Calculated properties

Calculations on a (21-1)-oriented surface of Zn$_{3}$Al$_{2}$S$_{6}$ (space group C2) with r²SCAN yield a surface energy σ of 0.65 J/m2.

Calculations on the Ru(0001)–monolayer SnO interface with r2SCAN+rVV10 yield a rigid work of separation of 1.99 J/m2, a vertical distance between the monolayer and the surface of 2.41 Å, a work function Φ of the contact of 5.17 eV and a VL shift on addition of the two-dimensional layer of -1.23 eV.